Simulation summary

Crystal & Symmetry & Case & Method & Theoretical E_gap [eV] \\
\hline
ScZr2Al6 & P6/mmm & on the lattice of ScZr2Ga6 & HSE & 0.00 \\